Relaxed structures from a DFT study of an As vacancy near the interface of Al2O3 on As-terminated In0.5Ga0.5As(001)

They can include metastable forms and reference structures, such as a clean host or a free molecule. Learned potentials proposed many of the starting structures, and made any amorphous part.

A periodic cell (Al116As111Ga48H8In48O162, charge -3), relaxed in HSE06:
493
Lattice="11.849 11.7451 0 -11.849 11.7451 0 -0.5169 -0.4714 31.2563" pbc="T T T"
As 4.161 4.709 0.209
As -10.908 12.461 0.218
As 0.943 12.461 0.225
As -3.899 13.801 0.23
As 7.955 13.802 0.237
As 4.15 16.448 0.187
As -3.726 7.716 0.261
As -3.726 19.451 0.273
As -1.213 4.792 0.374
H 5.26 5.737 0.427
As -1.209 16.538 0.389
H 5.251 17.476 0.398
As 0.644 6.468 0.466
As 0.655 18.207 0.485
As -8.381 9.336 0.622
As 3.475 9.335 0.627
As -2.243 9.667 0.637
As 9.605 9.658 0.644
In -6.057 8.694 1.539
In -0.05 2.726 1.553
In 5.792 8.687 1.551
Ga 2.664 11.449 1.61
Ga -9.187 11.453 1.606
In -0.051 14.469 1.565
Ga -3.321 11.721 1.74
Ga 8.529 11.717 1.739
In -6.118 14.659 1.66
In 5.724 14.66 1.653
Ga -2.844 5.894 1.85
Ga 2.612 5.695 1.882
In -0.152 8.569 1.87
Ga 2.622 17.431 1.889
Ga -2.845 17.633 1.868
In -0.152 20.314 1.879
As -7.722 13.031 3.004
As 4.128 13.029 3.001
As -4.469 4.372 3.092
As -1.762 13.098 3.108
As 10.09 13.097 3.098
As -4.469 16.113 3.114
As 4.184 7.16 3.168
As -4.6 10.141 3.196
As 7.253 10.139 3.196
As 4.187 18.908 3.163
As 1.417 4.083 3.278
As 1.394 10.093 3.287
As 1.421 15.825 3.285
As 1.395 21.842 3.287
As -1.707 7.248 3.498
As -1.704 18.992 3.509
In -6.19 11.629 4.637
In 5.66 11.626 4.633
Ga -3.159 14.532 4.596
Ga 8.687 14.534 4.57
In 5.711 5.683 4.684
Ga 2.804 8.6 4.675
In -0.26 11.572 4.659
In 11.588 11.576 4.657
Ga -8.999 14.435 4.676
Ga 2.851 14.426 4.677
In 5.716 17.425 4.668
Ga 2.802 20.345 4.673
In -0.128 5.607 4.763
Ga -3.199 8.707 4.763
Ga 8.649 8.709 4.769
In -0.128 17.346 4.771
As -1.818 4.182 6.138
As -4.561 7.167 6.145
As -7.72 10.113 6.129
As 4.137 10.11 6.129
As -10.426 12.987 6.112
As 1.426 12.982 6.115
As -4.527 13.053 6.084
As 7.321 13.064 6.066
As 4.187 15.907 6.144
As 4.181 4.163 6.158
As 1.458 7.133 6.162
As -1.8 10.134 6.193
As 10.046 10.142 6.194
As -1.815 15.933 6.16
As -4.563 18.921 6.157
As 1.454 18.88 6.162
In -0.174 2.726 7.583
Ga -3.17 5.689 7.601
Ga 2.802 5.654 7.614
In -6.135 8.64 7.622
In -0.176 8.607 7.613
In 5.717 8.65 7.641
Ga -9.086 11.539 7.636
Ga 2.769 11.529 7.632
Ga -3.171 11.599 7.616
Ga 8.673 11.62 7.6
In -0.172 14.46 7.596
In 5.763 14.465 7.643
Ga -3.175 17.447 7.623
Ga 2.803 17.39 7.599
In -0.186 20.352 7.614
In -6.082 14.469 7.656
As 1.424 15.945 9.044
As -4.527 4.234 9.092
As 1.404 4.205 9.052
As -1.785 7.128 9.066
As 4.156 7.117 9.076
As -10.445 10.067 9.098
As -4.514 10.092 9.057
As 1.42 10.059 9.098
As 7.331 10.141 9.062
As -7.698 12.993 9.098
As -1.777 13.021 9.069
As 4.152 12.995 9.096
As 10.074 13.029 9.064
As -4.517 15.974 9.104
As -1.796 18.903 9.086
As 4.135 18.871 9.057
Ga -3.146 8.62 10.537
Ga -9.07 14.503 10.536
Ga 2.769 14.478 10.546
Ga 8.723 14.509 10.524
In -0.206 17.375 10.525
In -0.198 5.65 10.552
Ga 2.787 8.555 10.559
Ga 8.683 8.675 10.551
In -6.081 11.527 10.581
In -0.182 11.549 10.551
In 5.757 11.55 10.603
Ga -3.13 14.495 10.555
In -6.135 17.412 10.61
In 5.69 17.422 10.58
Ga 2.762 20.295 10.556
In -0.191 23.301 10.562
As -1.765 4.156 12.036
As 1.409 7.081 12.023
As -4.555 7.163 11.995
As -7.665 9.983 11.977
As -1.748 10.049 11.992
As 4.199 9.991 12.002
As 10.077 10.111 12.047
As -4.466 13.006 11.989
As -10.454 13.064 11.994
As 1.371 13.071 12.003
As 7.361 13.093 12.015
As -1.714 15.882 12.018
As 1.355 18.841 12.004
As -4.515 18.928 11.992
As 4.149 4.137 12.065
As 4.109 15.932 12.053
Ga -9.055 11.503 13.321
Ga 2.791 11.534 13.308
Ga -3.19 5.658 13.399
Ga -3.135 17.384 13.381
Ga 2.741 5.592 13.525
In -0.152 8.595 13.489
Ga -2.983 11.637 13.468
Ga 8.755 11.672 13.495
In 5.78 14.529 13.547
Ga 2.627 17.32 13.519
In -0.198 20.325 13.519
In -0.164 2.735 13.594
In -6.111 8.574 13.602
In 5.76 8.557 13.603
In -6.048 14.4 13.572
In -0.263 14.368 13.674
As -1.852 7.081 14.842
As -10.444 10.179 14.798
As -4.431 10.195 14.837
As 1.433 10.197 14.824
As -7.691 12.839 14.823
As 4.118 12.969 14.801
Ga -4.712 16.211 14.799
As 7.396 10.216 14.896
As -1.859 18.829 14.876
As 3.992 18.787 14.92
As -4.546 4.367 15.039
As 4.071 7.035 15.015
As -1.715 1.294 15.147
As 1.394 4.164 15.142
As -1.927 13.054 15.165
As 1.304 15.919 15.152
Ga -3.064 8.722 16.266
Ga -9.006 8.807 16.257
Ga 2.859 8.823 16.29
Ga -3.06 20.47 16.311
In -6.096 11.485 16.435
In 5.618 11.522 16.355
Ga -9.127 14.09 16.385
Ga 2.72 14.233 16.432
Ga -3.139 2.912 16.465
In -0.303 5.746 16.476
In -0.196 11.534 16.49
In -11.935 11.444 16.613
In -6.083 17.442 16.615
In -0.406 17.45 16.588
In 5.508 17.414 16.575
H -4.396 14.265 17.227
As -5.267 7.918 17.487
As 0.729 7.961 17.48
As 0.743 19.678 17.475
As 6.559 8.026 17.567
H 8.423 12.058 17.742
As 7.314 13.093 17.75
As -7.55 15.367 17.739
As -7.179 9.512 17.814
As -9.749 12.213 17.835
As 2.042 12.267 17.758
As 4.537 15.217 17.769
As -1.22 9.447 17.853
As 4.662 9.626 17.891
As -1.206 21.157 17.914
As -4.453 12.956 17.977
As -1.864 4.516 18.26
As -1.882 16.231 18.375
H 1.024 7.655 18.933
H 1.087 19.439 18.932
Al -6.51 13.653 19.165
Al 3.026 15.74 19.465
Al 2.968 3.84 19.631
O 1.391 4.691 19.782
O -2.152 11.497 19.788
O 9.563 11.51 19.766
O 1.444 16.454 19.805
O -0.066 1.953 19.913
Al -0.161 3.745 19.88
O -4.964 5.945 19.856
Al -4.925 7.906 19.888
O -7.093 12.201 19.904
Al -0.159 15.563 19.916
O -4.934 17.689 19.875
Al -3.211 5.748 19.982
Al 6.913 7.858 19.952
O 0.068 13.761 20.019
Al -3.149 17.517 19.992
O -4.894 9.69 20.133
Al -10.312 12.831 20.114
Al 1.598 12.798 20.077
O 6.91 9.629 20.246
Al 7.452 13.496 20.17
O 4.479 12.12 20.341
O -3.07 7.522 20.407
Al -1.477 1.061 20.502
O -2.745 2.347 20.528
Al -3.473 10.699 20.506
Al 8.293 10.688 20.549
Al -1.356 12.806 20.505
O -3.09 19.299 20.452
O 3.826 5.144 20.606
Al 5.582 10.831 20.616
Al -6.172 10.945 20.603
Al -4.264 13.557 20.582
O -2.578 14.109 20.574
O -5.716 14.617 20.567
O 3.852 16.962 20.574
O 2.766 14.282 20.686
O 6.108 14.564 20.708
Al 4.513 13.741 20.751
O -9.34 14.241 20.757
Al 5.484 5.744 20.889
Al -6.36 5.819 20.904
O 7.082 11.936 20.945
Al 2.13 5.835 21.074
O 5.434 7.514 21.114
O -6.378 7.589 21.104
O -4.647 11.906 21.094
Al 2.162 17.634 21.061
O -10.775 11.635 21.287
O 1.146 11.614 21.281
O 2.621 7.516 21.448
O 2.644 19.325 21.41
O -0.7 3.832 21.615
O -3.093 4.983 21.612
O 0.381 6.377 21.649
O -3.067 16.747 21.634
O 0.422 18.159 21.63
Al -2.003 8.272 21.671
O -0.637 15.605 21.696
Al -2.028 20.04 21.703
O -0.3 8.878 21.86
O -2.705 9.893 21.887
O 9.119 9.925 21.917
O -0.325 20.659 21.889
Al -2.517 3.334 22.017
Al 4.13 8.317 22.031
Al -7.703 8.416 21.986
O 4.704 10.046 22.026
O -7.15 10.17 21.958
Al -2.467 15.133 22.027
O -1.376 0.785 22.298
O -1.303 12.496 22.299
Al -5.818 15.051 22.344
O -5.598 5.162 22.421
Al 1.069 7.828 22.444
Al -11.224 10.429 22.39
Al 0.641 10.393 22.371
O -5.595 16.864 22.413
Al 1.086 19.633 22.395
Al 2.672 3.073 22.479
O 1.987 4.714 22.499
O -4.125 14.251 22.463
O 4.438 14.419 22.505
Al 6.187 15.102 22.459
O 2.047 16.558 22.532
Al 0.212 4.955 22.649
O 7.791 14.322 22.661
O -7.464 14.528 22.677
Al 2.733 14.963 22.699
Al 0.251 16.769 22.668
Al -3.909 5.924 22.925
Al -3.927 17.658 22.918
O -2.58 7.202 22.998
O -9.93 9.434 23.039
O -2.574 18.941 23.013
O 1.902 9.383 23.076
Al -2.117 10.919 23.203
Al 9.738 10.925 23.226
O 1.246 2.425 23.333
Al -0.422 13.658 23.308
O 1.263 14.218 23.304
Al -0.436 1.886 23.352
Al 4.788 10.991 23.583
Al -7.081 11.056 23.566
O -1.772 3.015 23.689
O 4.103 7.731 23.742
O -7.739 7.791 23.695
O -1.811 14.734 23.699
O -0.453 10.72 23.826
O -5.986 12.516 23.778
O 5.894 12.507 23.775
O -0.443 22.543 23.842
O -3.402 11.83 23.977
O 8.46 11.793 24.039
Al -4.424 13.302 23.99
Al 7.469 13.256 24.029
O 1.257 7.248 24.141
O -8.348 12.306 24.128
O 3.54 12.275 24.119
O 1.241 19.07 24.096
O -4.765 7.075 24.244
O 7.085 7.061 24.246
O -0.404 5.162 24.329
O -5.751 10.025 24.332
O -5.595 14.863 24.309
O 6.119 14.925 24.322
O -0.383 16.92 24.344
O -3.534 4.888 24.392
O 6.125 10.02 24.372
Al 4.64 13.706 24.432
Al -7.264 13.778 24.386
O -3.505 16.635 24.386
O -2.836 9.49 24.527
Al -3.057 7.77 24.624
Al -9.266 8.613 24.553
Al 2.576 8.552 24.582
O 9.045 9.454 24.552
O 3.24 15.056 24.614
Al -3.05 19.478 24.64
O 3.192 3.312 24.77
Al -6.464 7.228 24.765
Al 5.391 7.176 24.794
O -8.101 10.016 24.844
Al -1.897 4.311 24.897
O 3.759 9.979 24.856
Al -4.178 10.512 24.906
Al -1.884 16.052 24.903
Al 7.705 10.459 24.959
O -0.003 13.168 24.975
O -0.052 1.486 25.059
Al -5.182 4.678 25.085
Al -5.147 16.38 25.069
Al 1.569 2.477 25.204
Al 1.553 14.152 25.191
O 5.096 17.264 25.245
O 5.134 5.47 25.265
Al 0.826 17.864 25.332
Al 0.861 5.979 25.374
Al -11.964 11.537 25.413
Al -0.12 11.488 25.372
Al -8.84 11.502 25.669
Al 3.022 11.462 25.667
Al 3.623 4.629 25.844
O -3.939 13.409 25.81
O 7.913 13.449 25.815
Al 3.598 16.377 25.794
O -10.5 10.766 25.935
O 1.354 10.772 25.946
O 2.479 17.667 25.949
O 2.537 5.949 25.999
O -2.277 7.028 25.955
Al -6.55 9.885 25.96
Al 5.309 9.851 25.986
O -2.271 18.747 25.978
O 0.982 3.802 26.231
O 1.011 15.433 26.239
O -6.536 8.125 26.303
O 5.324 8.094 26.322
O 2.232 8.471 26.341
O -9.433 13.07 26.322
O 2.472 13.064 26.279
O 4.952 13.733 26.262
O -6.916 13.758 26.255
O 2.229 20.206 26.309
O -1.99 3.493 26.456
O -1.496 11.824 26.478
O 10.328 11.812 26.494
O -1.974 15.214 26.451
Al -2.299 1.703 26.592
O -4.766 10.299 26.555
O 7.101 10.255 26.596
Al -2.326 13.428 26.594
Al -5.292 14.102 26.72
Al 6.564 14.12 26.747
O -5.01 15.864 26.734
O 6.804 15.884 26.736
O 0.317 6.691 26.939
O -7.447 11.138 26.87
O 4.417 11.123 26.874
O 0.31 18.47 26.926
Al -1.231 7.564 27.217
O -0.692 9.265 27.267
Al 1.143 9.583 27.348
Al -1.25 19.314 27.253
O -0.697 21.009 27.287
Al 1.141 21.326 27.334
O 3.526 15.619 27.443
O 3.503 3.884 27.503
Al 2.173 7.019 27.49
Al -8.337 13.812 27.515
Al 3.516 13.798 27.522
Al 2.164 18.761 27.467
Al 1.135 3.704 27.977
Al -6.638 7.648 28.034
Al -1.215 10.845 27.972
Al 10.634 10.844 27.988
Al 1.124 15.408 27.971
Al 5.229 7.636 28.058
Al -4.176 10.057 28.212
O 3.84 18.298 28.248
Al -2.145 3.737 28.307
Al -5.088 4.87 28.336
O 3.854 6.564 28.301
Al 7.693 10.04 28.255
Al -2.146 15.464 28.299
Al -5.075 16.601 28.328
O -2.457 1.959 28.368
O -5.265 6.601 28.413
O 6.609 6.593 28.42
O -3.501 8.502 28.386
O 8.396 8.487 28.409
O -11.376 11.149 28.373
O 0.471 11.138 28.386
O -2.467 13.694 28.368
O -4.949 13.797 28.399
O 6.912 13.809 28.416
O 1.838 2.168 28.63
Al 4.764 11.24 28.63
Al -7.099 11.252 28.624
O 1.868 13.885 28.618
O 1.791 20.22 28.649
O -0.482 4.147 28.664
O -3.382 4.942 28.744
O 1.704 5.327 28.727
O 1.785 8.475 28.671
O -2.804 11.136 28.679
O 9.055 11.134 28.714
O -0.481 15.86 28.668
O 1.7 17.038 28.703
O -1.517 6.801 28.816
O -7.136 9.182 28.776
O 4.73 9.182 28.783
O -3.371 16.672 28.751
O -1.5 18.517 28.838
O -7.398 13.11 28.892
O 4.467 13.102 28.891
Al 3.629 4.92 29.002
O -5.305 11.208 28.983
O 6.557 11.207 28.997
Al 3.623 16.654 28.96
Al -3.417 6.891 29.073
Al -3.406 18.613 29.094
O -8.862 11.065 29.189
O 2.996 11.056 29.188
Al -3.855 12.573 29.171
Al 8.009 12.579 29.182
O -6.399 15.87 29.223
O 5.435 15.866 29.212
Al -0.071 5.785 29.289
Al -10.289 12.234 29.336
Al 1.567 12.214 29.346
Al -0.069 17.489 29.321
Al -8.775 9.303 29.576
Al 3.084 9.294 29.582
Al -6.171 14.122 29.67
Al 5.679 14.122 29.684
H -2.364 9.418 30.46
H -2.357 21.144 30.468
